{"formula": "beta-Ga₂O₃", "case": "titanium–lithium complex (Ti_Ga–Li_Ga), charge +2, spin 3/2, on the Ga site with 4 O at a mean 1.84 Å and the Ga site with 6 O at a mean 2.00 Å, about Cs symmetry, nucleus: Ga with 6 O at 1.93 to 2.06 Å, 4.4 Å from the atom with the most spin, mean of 2 alike", "xc": "HSE", "remark": "the ground state is unsure; the sign means little, as η is near 1", "C_Q(⁶⁹Ga) [MHz]": 10.7, "quadrupolar asymmetry parameter η_Q": 0.93}